DFT results

| Compound | Space group | Functional | Energy of Bi³⁺'s A band in absorption [eV] |
|---|---|---|---|
| Cs2LiScBr6 | P-3m1 | r2SCAN with spin-orbit coupling, ΔSCF scaled to measurement | 3.28 |